DFT results

## intermetallic MoMnCo₆ (space group #25)
r2SCAN meta-GGA results
total magnetic moment per atom: 0.00 μB/atom

## YCo5Ge3 (space group Cmcm)
r2SCAN meta-GGA results
total magnetic moment per atom: 0.71 μB/atom